First-principles data

crystal & case & theory & remark & result \\
\hline
amorphous In-Ga-Zn oxide (In:Ga:Zn = 2:1:1) & O atom (neighbours Ga at 1.94 Å (which has 5 O), Zn at 2.04 Å (4 O), Zn at 2.13 Å (4 O), In at 2.16 Å (4 O); 2.65 Å from the defect) at an O vacancy (charge 0; the missing O was bonded to 3 In and 1 Zn; nearest metals In at 1.8 Å, In at 2.0 Å, Zn at 2.1 Å, In at 2.6 Å and Ga at 3.3 Å) & r²SCAN with a full core hole & such values missed their lab check; a learned potential made the glass & shift of the onset of the O K-edge absorption (relative to the same atom without the defect) -0.46 eV; shift of the centroid of the O K-edge absorption (relative to the same atom without the defect) -0.14 eV \\
amorphous phase of In-Ga-Zn-O with 1:1:2 cation stoichiometry & O atom (of those within 4 Å) whose 1s level changes most at an O vacancy (charge +2) & r²SCAN with half a core hole & such values missed their lab check; a learned potential made the glass; some sites aren't minima in HSE06; most sites include a lasting rearrangement of the glass & shift of the onset of the O K-edge absorption (relative to the same atom without the defect, mean over 35 sites) -0.25 eV; shift of the onset of the O K-edge absorption (relative to the same atom without the defect, lowest of 35 sites) -1.12 eV; shift of the onset of the O K-edge absorption (relative to the same atom without the defect, highest of 35 sites) 0.87 eV; scatter (1σ) of the shift of the onset of the O K-edge absorption (over 35 sites) 0.45 eV; shift of the onset of the O K-edge absorption (relative to the same atom without the defect, mean over the 3 sites where it's bonded to 1 Ga and 2 Zn) -0.67 eV; shift of the onset of the O K-edge absorption (relative to the same atom without the defect, mean over the 5 sites where it's bonded to 1 Ga and 3 Zn) 0.12 eV \\